Q: What does RPBE + harmonic transition-state theory on rescaled r2SCAN geometries and vibrations give for Cl migration by the interstitial mechanism in MoSi2 in I4/mmm (on the way Cl takes a site of Si and pushes that atom out, in the fastest direction, within the (001) plane, under 1 bar each of HCl and H2, as if the solution stayed dilute and no compound formed) (remark: not checked against measurements; one saddle of the network is mostly a move of host atoms, with an assumed prefactor)?
A: The log10 of the permeability in atoms/(m s) (100 °C) is -120.6, the log10 of the permeability in atoms/(m s) (400 °C) is -59.1 and the log10 of the permeability in atoms/(m s) (800 °C) is -30.5.

Task: estimate the RPBE + harmonic transition-state theory on rescaled r2SCAN geometries and vibrations result for interstitial Ar (Arᵢ) diffusion in Mo₃Si (trimolybdenum silicide) in Pm-3n (Ar partial pressure 1 bar, ideal dilute solution model, compounds not considered) (remark: not checked against measurements; the small cell strains the interstitial, raising its energy).
Answer: log10 of the permeability in atoms/(m s) (100 °C) -174.0, log10 of the permeability in atoms/(m s) (400 °C) -89.8 and log10 of the permeability in atoms/(m s) (800 °C) -50.7

Task: estimate the r2SCAN + harmonic transition-state theory result for P migration by the interstitial mechanism in RhAl in Pm-3m (under 1 bar each of PH3 and H2, as if the solution stayed dilute and no compound formed) (remark: not checked against measurements; the small cell strains the interstitial, raising its energy; the small cell strains the saddle, raising its energy).
Answer: log10 of the permeability in atoms/(m s) (100 °C) -63.3, log10 of the permeability in atoms/(m s) (400 °C) -24.7 and log10 of the permeability in atoms/(m s) (800 °C) -6.7

Q: What does RPBE + harmonic transition-state theory on rescaled r2SCAN geometries and vibrations give for interstitial O (Oᵢ) diffusion in Ta₅N₆ in P6₃/mcm (parallel to [001] (fastest direction), O₂ pressure of 1 bar, dilute-solution approximation, ignoring compound precipitation) (remark: not checked against measurements; the real crystal is probably full of vacancies, unlike this ideal one; a lower path may have been missed)?
A: The log10 of the permeability in atoms/(m s) (100 °C) is -21.0, the log10 of the permeability in atoms/(m s) (400 °C) is -3.7 and the log10 of the permeability in atoms/(m s) (800 °C) is 4.4.

Task: estimate the PBEsol + harmonic transition-state theory on rescaled r2SCAN geometries and vibrations result for Ar migration by the interstitial mechanism in IrSi in Pnma (on the way Ar takes a site of Si and pushes that atom out, in the fastest direction, along [010], under 1 bar of Ar, as if the solution stayed dilute and no compound formed) (remark: not checked against measurements; the small cell strains the interstitial, raising its energy; the small cell strains the saddle, raising its energy; one saddle of the network is mostly a move of host atoms, with an assumed prefactor; a lower path may have been missed).
Answer: log10 of the permeability in atoms/(m s) (100 °C) -120.7, log10 of the permeability in atoms/(m s) (400 °C) -60.4 and log10 of the permeability in atoms/(m s) (800 °C) -32.4

Task: estimate the r2SCAN + harmonic transition-state theory result for interstitial F (Fᵢ) diffusion in Ti₂CN in I4₁/amd (F on the N site with that atom kicked out in the ground state, along the fastest diffusion direction, [001], HF and H₂ at 1 bar each, assuming a dilute solution and no compound formation) (remark: not checked against measurements; the lowest interstitial has a host atom off its site, which may take a high barrier to reach; in the undisturbed crystal it would dissolve less, bind to vacancies much more strongly and perhaps move faster; reaching this path from the most stable site may cost more).
Answer: log10 of the permeability in atoms/(m s) (100 °C) -62.9, log10 of the permeability in atoms/(m s) (400 °C) -27.1 and log10 of the permeability in atoms/(m s) (800 °C) -10.4

Q: What does r2SCAN+rVV10 + harmonic transition-state theory on rescaled r2SCAN geometries and vibrations give for interstitial I (Iᵢ) diffusion in Ni₂Al₃ in P-3m1 (I on the Al site with that atom kicked out in the ground state, along the fastest diffusion direction, [001], HI and H₂ at 1 bar each, assuming a dilute solution and no compound formation) (remark: not checked against measurements; the lowest interstitial has a host atom off its site, which may take a high barrier to reach; in the undisturbed crystal it would dissolve less, bind to vacancies much more strongly and perhaps move faster; one saddle of the network is mostly a move of host atoms, with an assumed prefactor; reaching this path from the most stable site may cost more)?
A: The log10 of the permeability in atoms/(m s) (100 °C) is -60.8, the log10 of the permeability in atoms/(m s) (400 °C) is -26.3 and the log10 of the permeability in atoms/(m s) (800 °C) is -10.1.

Task: estimate the r2SCAN + harmonic transition-state theory result for interstitial Br (Brᵢ) diffusion in TiAlN₂ in I4₁/amd (resting configuration: Br substituting for N, displaced N atom pushed off its site, maximum-diffusivity direction within the (001) plane, P_Br₂ = 1 bar, dilute solution assumed, no compound formed) (remark: not checked against measurements; the small cell strains the interstitial, raising its energy; the small cell strains the saddle, raising its energy; one saddle of the network is mostly a move of host atoms, with an assumed prefactor; a lower path may have been missed).
Answer: log10 of the permeability in atoms/(m s) (100 °C) -174.6, log10 of the permeability in atoms/(m s) (400 °C) -89.4 and log10 of the permeability in atoms/(m s) (800 °C) -49.9

Q: What does r2SCAN+rVV10 + harmonic transition-state theory on rescaled r2SCAN geometries and vibrations give for interstitial F (Fᵢ) diffusion in MoC (molybdenum monocarbide) in P-6m2 (F kicks out C and occupies its site en route, parallel to [001], the direction of fastest transport, in 1 bar HF + 1 bar H₂, dilute-solution approximation, ignoring compound precipitation) (remark: not checked against measurements)?
A: The log10 of the permeability in atoms/(m s) (100 °C) is -82.2, the log10 of the permeability in atoms/(m s) (400 °C) is -37.5 and the log10 of the permeability in atoms/(m s) (800 °C) is -16.8.

Q: What does r2SCAN + harmonic transition-state theory give for interstitial F (Fᵢ) diffusion in ZrC (zirconium(IV) carbide) in Fm-3m (F replacing C at rest, the C atom kicked out, gas reference HF and H₂ at 1 bar each, dilute, no compounds formed) (remark: not checked against measurements; reaching this path from the most stable site may cost more)?
A: The log10 of the permeability in atoms/(m s) (100 °C) is -51.0, the log10 of the permeability in atoms/(m s) (400 °C) is -20.3 and the log10 of the permeability in atoms/(m s) (800 °C) is -6.0.

Task: estimate the PBEsol + harmonic transition-state theory on rescaled r2SCAN geometries and vibrations result for interstitial Ar (Arᵢ) diffusion in TiAl₃ (titanium trialuminide) in I4/mmm (Ar on the Al site with that Al atom displaced, fastest direction, in the (001) plane, 1 bar Ar, dilute limit, no compound formation) (remark: not checked against measurements; the lowest interstitial has a host atom off its site, which may take a high barrier to reach; in the undisturbed crystal it would dissolve less, bind to vacancies much more strongly and perhaps move faster; one saddle of the network is mostly a move of host atoms, with an assumed prefactor; reaching this path from the most stable site may cost more).
Answer: log10 of the permeability in atoms/(m s) (100 °C) -108.4, log10 of the permeability in atoms/(m s) (400 °C) -53.1 and log10 of the permeability in atoms/(m s) (800 °C) -27.4

Task: estimate the PBEsol + harmonic transition-state theory on rescaled r2SCAN geometries and vibrations result for F migration by the interstitial mechanism in Ta4N3 in I4/mmm (on the way F takes a site of N and pushes that atom out, in the fastest direction, nearly isotropic, under 1 bar of F2, as if the solution stayed dilute and no compound formed) (remark: not checked against measurements).
Answer: log10 of the permeability in atoms/(m s) (100 °C) -21.0, log10 of the permeability in atoms/(m s) (400 °C) -3.5 and log10 of the permeability in atoms/(m s) (800 °C) 4.6

Task: estimate the r2SCAN + harmonic transition-state theory result for Br migration by the interstitial mechanism in TaN in P-62m (at rest Br takes a site of N and pushes that atom out, in the fastest direction, along [001], under 1 bar of Br2, as if the solution stayed dilute and no compound formed) (remark: not checked against measurements; the small cell strains the interstitial, raising its energy; the small cell strains the saddle, raising its energy; one saddle of the network is mostly a move of host atoms, with an assumed prefactor; a lower path may have been missed).
Answer: log10 of the permeability in atoms/(m s) (100 °C) -155.8, log10 of the permeability in atoms/(m s) (400 °C) -78.6 and log10 of the permeability in atoms/(m s) (800 °C) -42.8

Task: estimate the RPBE + harmonic transition-state theory on rescaled r2SCAN geometries and vibrations result for interstitial Br (Brᵢ) diffusion in PtAl₂ (platinum dialuminide) in Fm-3m (Br_Pt at rest (Pt ejected), p(Br₂) = 1 bar, infinite dilution, compound formation suppressed) (remark: not checked against measurements; the lowest interstitial has a host atom off its site, which may take a high barrier to reach; in the undisturbed crystal it would dissolve less, bind to vacancies much more strongly and perhaps move faster; one saddle of the network is mostly a move of host atoms, with an assumed prefactor; reaching this path from the most stable site may cost more).
Answer: log10 of the permeability in atoms/(m s) (100 °C) -32.4, log10 of the permeability in atoms/(m s) (400 °C) -9.7 and log10 of the permeability in atoms/(m s) (800 °C) 0.9

Q: What does r2SCAN+rVV10 + harmonic transition-state theory on rescaled r2SCAN geometries and vibrations give for interstitial O (Oᵢ) diffusion in MoN (molybdenum mononitride) in Pnma (O on the N site with that atom kicked out in the ground state, along the fastest diffusion direction, [010], at 1 bar O₂, assuming a dilute solution and no compound formation) (remark: not checked against measurements; the defect's cell may have distorted, which slightly raises its energy; the lowest interstitial has a host atom off its site, which may take a high barrier to reach; in the undisturbed crystal it would dissolve less, bind to vacancies much more strongly and perhaps move faster; the small cell strains the saddle, raising its energy; one saddle of the network is mostly a move of host atoms, with an assumed prefactor; one hop wasn't confirmed by a DFT saddle, so a barrier may be higher; a lower path may have been missed; reaching this path from the most stable site may cost more)?
A: The log10 of the permeability in atoms/(m s) (100 °C) is -29.6, the log10 of the permeability in atoms/(m s) (400 °C) is -8.7 and the log10 of the permeability in atoms/(m s) (800 °C) is 1.1.

Q: What does r2SCAN + harmonic transition-state theory give for I migration by the interstitial mechanism in W in Pm-3n (under 1 bar each of HI and H2, as if the solution stayed dilute and no compound formed) (remark: not checked against measurements; the small cell strains the interstitial, raising its energy; the small cell strains the saddle, raising its energy)?
A: The log10 of the permeability in atoms/(m s) (100 °C) is -158.9, the log10 of the permeability in atoms/(m s) (400 °C) is -80.8 and the log10 of the permeability in atoms/(m s) (800 °C) is -44.5.